With r²SCAN, we obtain for antipolar orthorhombic (Pbca) ZrO2 doped with 3.12 cat.% Be, charge-compensated by oxygen vacancies on 1.56% of the O sites (εxx = εyy = +2% referred to the polar phase's (001) plane, this phase's own lowest-energy orientation, one SQS realization, Zr31BeO63) (remark: not checked against measurements) a shortest pseudocubic lattice parameter of 4.956 Å, a middle pseudocubic lattice parameter of 5.191 Å and a long-axis lattice parameter of the pseudocubic cell of 5.391 Å. With HSE06 on r²SCAN geometries, we obtain for an In atom (bonded to 5 O at 2.08 to 2.36 Å) in amorphous phase of In-Ga-Zn-O with 1:3:6 cation stoichiometry (melt-quench model no. 6, without defects) (remark: such values missed their lab check, which had only other elements; a learned potential made the glass) an indium-115 quadrupolar coupling C_Q of 302 MHz. Calculations on an ordered monolayer of the amine C10H6F17N (R-NH2 → RNH2*, R = 1H,1H,2H,2H-perfluorodecyl) on bare WC(0001), ending in W (2.73 molecules per nm², 1 per cell) with optB88-vdW on rev-vdW-DF2 geometries (remark: this kind of calculation missed its lab check; such changes were mostly too negative; noisy by about 0.05 eV) yield a Φ_coated − Φ_uncoated of -1.22 eV. Calculations on the carbon–sulfur complex (C(O)–S(O)) in alpha-quartz SiO2 (space group P3_221) (charge +1, spin 1/2, about C1 symmetry, nucleus: S with 1 C at 1.76 Å and 2 Si at 2.18 to 2.27 Å, part of the defect, 1.76 Å from the atom with the most spin) with r²SCAN on HSE06 geometries (remark: the sign means little, as η is near 1) yield a ³³S nuclear quadrupole coupling constant of 23.2 MHz. With ωB97M-V/SMD//B3LYP-D4, we obtain for breaking of the Si–O bond in the SiO2 model compound Si(OSiH3)2F-OSiH3 by ethanoic acid under aqueous conditions (plus 3 explicit H2O, etchant conc. 1 M, proceeding associatively) (remark: this method missed its lab check) an E_elec(RC) rel. to isolated reactants of -41.9 kJ/mol, an electronic energy of the first transition state (Si-O bond formation) relative to the separated reactants of -18.0 kJ/mol, a ΔEel(separated reactants → intermediate adduct) of -21.9 kJ/mol, an E_elec(TS2, Si–O breaking and H transfer) − E_elec(separated reactants) of 12.6 kJ/mol and an E_elec(PC) rel. to isolated reactants of -2.5 kJ/mol. With HSE06, we obtain for an O vacancy with added NH near the interface of amorphous SiO2 on amorphous InGaZnO4 (6.4 Å deep in a-InGaZnO4, measured from interface 1) (remark: one site in one model; a metastable level; the glass itself may hold the carrier; the passivant doesn't stay bonded at the defect; a nearby site is lower; a lower state of another sort isn't counted; includes a wider rearrangement of the stack; an unsure charge correction; this method missed its lab check) an ε(+6/+5) − E_VBM, a-InGaZnO4 of 1.75 eV. With transition-state theory on rev-vdW-DF2//r²SCAN+rVV10, we obtain for the etch step Br2(g) → Br (on a further Ge) + Br (on a further Ge), with the surface's Ge-Ge and Ge-Ge parted, and Ge-F formed, and Ge-F parted (the first reaction of Br2 near the Ge-Ge back bond of (*Ge)GeF3; once the site has reacted with 2 F2) on Ge(111) covered by 1 ML F (one per top Ge atom) (simulation cell with a 1.25 nm² cross-section parallel to the surface) (remark: r2SCAN+rVV10 missed its lab check on barriers; an adsorbed atom starts beneath the surface; another bond may react more easily) a base-10 logarithm of the forward rate per unoccupied site in s⁻¹, from the gas at 1 Torr, 25 °C of -7.3, a base-10 logarithm of the forward rate per unoccupied site in s⁻¹, from the gas at 1 Torr, 250 °C of -3.3, a base-10 logarithm of the forward rate per unoccupied site in s⁻¹, from the gas at 1 Torr, 600 °C of -1.0, a log10 k (k in s⁻¹) at 25 °C, starting from the adsorbed state of -0.2, a log10 k (k in s⁻¹) at 250 °C, starting from the adsorbed state of 5.2 and a log10 k (k in s⁻¹) at 600 °C, starting from the adsorbed state of 8.1. Calculations on a titanium-on-molybdenum substitution in 2H-MoS2 (2H polytype, at the measured lattice, charge 0, atom: Mo with 6 S at 2.39 to 2.40 Å, 3.2 Å from the defect) with r²SCAN yield a QTAIM atomic charge of Mo in the ground state of 1.25 e and a Δq_Bader(Mo) relative to the pristine bulk of 0.01 e. Calculations on the chlorine–lithium complex (Cl(O)–Li(Ga)) in β-Ga2O3 (charge 0, spin 1/2, on the Ga site with 4 O at a mean 1.84 Å and the O site with 3 Ga at a mean 1.91 Å, about C1 symmetry, nucleus: Ga with 4 O at 1.83 to 1.86 Å, 3.22 Å from the atom with the most spin) with r²SCAN on HSE06 geometries (remark: the isotropic part lacks core polarization; in a test radical the isotropic part was over 25% off the all-electron value) yield an A_iso(⁶⁹Ga) of -24.8 MHz and an axial hyperfine coupling constant b of ⁶⁹Ga (with A∥ = a + 2b) of 0.73 MHz. Calculations on a Si atom (bonded to 4 W of the surface) of reacted SiI4 (split into Si (on W) and 4 × I (on W)) on bare W(110) (coverage 0.88 per nm²) with r²SCAN+rVV10 (remark: other products may be lower) yield a minimum Si–W bond distance to the substrate of 2.42 Å, a d_max(Si–W) to the surface of 2.83 Å and a vertical distance above the highest heavy atom of the adsorbate-free surface of 1.8 Å. Calculations on a 2-atom Zn nanocluster on the CH3-capped Si(111) surface, one CH3 per top Si atom (unreacted adsorbed state) with HSE06+D3(BJ)//r²SCAN+rVV10 (remark: the same calculation in r2SCAN+rVV10 missed its lab check) yield an energy of the heaped or upright form relative to the flat-lying form of 0.16 eV. With DD-RSH-CAM, we obtain for silver at an interstitial site in B-Nb2O5 a closest silver–oxygen distance, charge state +5 of 1.90 Å, a closest silver–oxygen distance, charge state +4 of 1.94 Å, a closest silver–oxygen distance, charge state +3 of 2.08 Å, a closest silver–oxygen distance, charge state +2 of 2.06 Å and a closest silver–oxygen distance, charge state +1 of 2.10 Å. Calculations on an iodine-on-antimony substitution in GaAlSb2 (space group P-4m2) (ordered alloy, chemical potentials referenced to the elemental phases) with rev-vdW-DF2 with HSE06 band edges (remark: not checked against measurements) yield a formation energy with the Fermi level at midgap of 1.10 eV and a lowest-formation-energy charge state at midgap of 2 e. Calculations on an O atom (neighbours In at 2.11 Å (which has 5 O), Ga at 2.14 Å (5 O), In at 2.18 Å (6 O), In at 2.19 Å (5 O)) in amorphous In-Ga mixed oxide with a molar In-to-Ga ratio of 1:2 (melt-quench model no. 5, without defects) with r²SCAN ΔSCF (remark: not checked against measurements; a learned potential made the glass) yield an O 1s binding energy relative to the average for oxygen in the defect-free film of 0.04 eV. Calculations on the reaction Al(C2H5)3* → Al(C2H5)2* + C2H5* on Al-terminated γ-TiAl(110) precovered with 6.6 I per nm² (1.37 nm² of surface per periodic cell) with r²SCAN+rVV10//rev-vdW-DF2 (remark: the same calculation in rev-vdW-DF2 missed its lab check on clean surfaces' barriers; the surface itself rearranges; may include a further rebuilding of the surface; only an estimate, as no saddle converged; the slab's lower magnetic state isn't used; it binds differently on the clean surface) yield a coverage-induced shift of the transition-state energy from its clean-surface value, both relative to the gas phase of 2.03 eV. Calculations on an In atom (bonded to 6 O at 2.09 to 2.32 Å) in amorphous In-Ga mixed oxide with a molar In-to-Ga ratio of 2:1 (melt-quench model no. 5, without defects) with HSE06 on r²SCAN geometries (remark: such values missed their lab check, which had only other elements; a learned potential made the glass; the sign means little, as η is near 1) yield an indium-115 quadrupolar coupling C_Q of -207 MHz. With PBEsol on HSE06 geometries, we obtain for Os on Al's site in α-Al2O3 (space group R-3c) (charge -2, spin 1/2, about C1 symmetry, nucleus: Al with 6 O at 1.79 to 2.15 Å, 2.59 Å from the atom with the most spin) (remark: this charge is never the stable one) a quadrupole coupling constant CQ(²⁷Al) of -3.14 MHz and a site spin magnetisation (Voronoi-cell integration) of 0.023 electrons. Calculations on Mg on Hf's site next to a vacancy of O in HfO2 (space group Pca21) (charge +1, spin 1/2, on the O site with 3 Hf at a mean 2.10 Å, about C1 symmetry, nucleus: O with 4 Hf at 2.14 to 2.21 Å, 2.69 Å from the atom with the most spin) with r²SCAN on HSE06 geometries (remark: this charge is never the stable one; the electron may be partly the host's own; in a test radical the isotropic part was over 25% off the all-electron value) yield a ¹⁷O isotropic hyperfine coupling constant of -4.35 MHz and a ¹⁷O anisotropic HFCC A_aniso (A∥ = A_iso + 2A_aniso) of -4.95 MHz. With DD-r²SCAN, we obtain for the boron–zirconium complex (B(Al)–Zr(Al)) in AlN (most stable configuration of each charge state) (remark: not checked against measurements) a (+/0) donor level above the valence band of 4.86 eV, a pressure coefficient of the energy separation from the VBM up to the (+1/0) level of 7 meV/GPa and a rate of change with pressure of EC − ET for the (+1/0) level of 37 meV/GPa. With PBEsol on HSE06 geometries, we obtain for Fe on Ga's site next to Mg on Ga's site in wurtzite GaN (space group P63mc) (charge -1, spin 5/2, about Cs symmetry, nucleus: Mg with 4 N at 2.03 to 2.05 Å, part of the defect, 3.16 Å from the atom with the most spin) a site spin magnetisation (Voronoi-cell integration) of 0.013 electrons. With r²SCAN, we obtain for a Zn atom (bonded to 4 O and 1 H; to 4 O without the defect; 1.89 Å from the defect) at an O vacancy holding two H (charge 0; as two H on metals; the missing O was bonded to 4 Zn; nearest metals Zn at 1.7 Å, Zn at 2.0 Å, Zn at 2.5 Å, Zn at 3.1 Å and Zn at 3.4 Å) in amorphous In-Zn mixed oxide with a molar In-to-Zn ratio of 1:3 (remark: such values missed their lab check; a learned potential made the glass; includes a lasting rearrangement of the glass) a ⁶⁷Zn NQCC (C_Q) of 9.3 MHz and an EFG tensor asymmetry of 0.32. With RPBE//r²SCAN+rVV10, we obtain for the reaction 1/2 H2(g) → H(surface) on initially clean Nb(110) after adsorption of 6.5 H atoms per nm² (simulation cell with a 0.92 nm² cross-section parallel to the surface) (remark: r2SCAN+rVV10 missed its lab check) an average ΔE of reaction over the coverage range from zero to the present coverage of -0.84 eV and an avg. reaction energy, initial coverage 4.3 nm⁻², final coverage as stated of -0.86 eV. With r²SCAN, we obtain for an O atom (bonded to 3 Ga; 3.12 Å from the defect) at interstitial H (charge -1; as a hydroxyl; nearest metals Ga at 2.4 Å, Ga at 2.5 Å, Zn at 2.8 Å, Ga at 2.9 Å and Ga at 3.0 Å) in amorphous Ga-Zn oxide (Ga:Zn = 5:1) (remark: not checked against measurements; a learned potential made the glass; metals trap two of the electrons; includes a lasting rearrangement of the glass; without the cell's charged background, about 0.2 eV higher per unit of positive charge; with the core hole its sign may differ) an initial-state O 1s core-level binding energy shift relative to the O average in the defect-free film of -0.24 eV and an O 1s BE shift (initial state only, same atom, defective minus pristine) of -0.60 eV. Calculations on O diffusing inward at the Si-terminated C49-TiSi2(021) surface (axes a < c < b, the most weakly bound atom of an adsorbed layer of 4.9 O atoms/nm² (4 per cell), with the others left on the surface, from its most stable site up to 2.37 Å deep to that 2.37 to 4.73 Å deep) with rev-vdW-DF2 + harmonic transition-state theory (remark: not checked against measurements; the real surface would probably be partly covered by its own adatoms) yield a decimal logarithm of the rate constant k in reciprocal seconds at 200 °C of -5.5, a decimal logarithm of the rate constant k in reciprocal seconds at 300 °C of -2.3 and a decimal logarithm of the rate constant k in reciprocal seconds at 400 °C of 0.0. With HSE06, we obtain for N on O's site with added H near the interface of amorphous HfO2 on amorphous In2O3 (2.3 Å into the amorphous In2O3 from interface 1) (remark: one site in one model; the passivant doesn't stay bonded at the defect; its depth differs with its charge) a total spin magnetisation in charge state +1 of 1 μB and a Hirshfeld spin on the main spin-bearing atom, N, q = +1 of 0.80 μB. Calculations on Pca2₁ Hf0.25Zr0.75O2 with 6.25% Ti on the cation sites (zero stress, single Zr23Hf7Ti2O64 SQS cell, homogeneous polarization switching with polar and spacer layers interchanged) with r²SCAN+rVV10 (remark: not checked against measurements) yield a ΔE between final and initial polarization states, E_final − E_initial, with dopants kept on their original sites of 0.6 meV per formula unit and a c-axis spontaneous polarization, half the polarization change on switching of 52.9 μC cm⁻². Calculations on a free-standing (001) slab, 3.08 nm thick, of Pt2Si (space group I4/mmm) (21-atomic-layer slab, Si termination on both surfaces, 300 K, current ∥ [010]) with PBEsol on rescaled r²SCAN geometries (remark: not checked against measurements) yield a ballistic conductance per unit width at E − EF = -0.2 eV of 16.1 G₀/nm, a ballistic conductance per unit width at E − EF = -0.1 eV of 15.3 G₀/nm, a ballistic conductance per unit width at E − EF = +0.1 eV of 14.6 G₀/nm and a ballistic conductance per unit width at E − EF = +0.2 eV of 14.2 G₀/nm. With harmonic transition-state theory on RPBE//rev-vdW-DF2, we obtain for the reaction SiH3Cl* → SiH2Cl* + H* on Co/Si-terminated CoSi(100) precovered with 3.2 Me-amd per nm² (1.56 nm² cell, Me-amd: N,N'-dimethylacetamidinate) (remark: the layer has a lower arrangement that the search missed; the surface itself rearranges; the layer rearranges into a higher form than its reference, and a lower one may exist) a log10 of the reactive uptake coefficient at 300 °C, excluding site blocking by the layer of -12.9. With RPBE ΔSCF on r²SCAN+rVV10 geometries, we obtain for a W atom (in Cl4W; bonded to 4 Cl, and to 3 Pt of the surface) of the adsorbed product of the step WCl5 → WCl4* + Cl* on adsorbate-free Pt(111) (surface coverage 0.94 nm⁻²) (remark: not checked against measurements; the program warned about the relaxation's electronic state; the product may have lower forms; less sure for a transition metal in a compound) a shift in W 4f7/2 core ionisation energy (binding energy plus adsorbate-free surface work function) relative to tungsten attached to 6 F in WF6 gas of -6.72 eV. Calculations on a bromine-on-antimony substitution in Al8SbAs7 (space group F-43m) (ordered alloy) with r²SCAN with HSE06 band edges yield a (2+/0) transition level above the valence band of 1.36 eV and a (2+/0) transition level below the conduction band of 0.29 eV. Calculations on an In atom (bonded to 6 O; 3.99 Å from the defect) at an O vacancy (charge +2; the missing O was bonded to 3 In and 1 Ga; nearest metals In at 2.1 Å, Ga at 2.2 Å, In at 2.3 Å, In at 2.6 Å and Ga at 3.4 Å) in amorphous In-Ga mixed oxide with a molar In-to-Ga ratio of 1:1 with LAK on r²SCAN geometries (remark: such values missed their lab check, which had only other elements; a learned potential made the glass) yield an indium-115 quadrupolar coupling C_Q of 280 MHz. Calculations on tetragonal (P42/nmc) ZrO2 with N on 1.56% of the anion sites and H on 1.56% of the anion sites (stress-free, Zr32O62NH cell) with r²SCAN+rVV10 (remark: not checked against measurements) yield a mean electronic dielectric constant of 5.18.